Simulation summary

CaPbTi2O5Se (Amm2) was studied in r2SCAN, where its calculated smallest direct gap equals 1.456 eV.
Within PBE+D3(BJ), Ga2SiTe (P3m1) (+1% biaxial strain in the (0001) plane) is found to have a volume of 26 Å³/atom.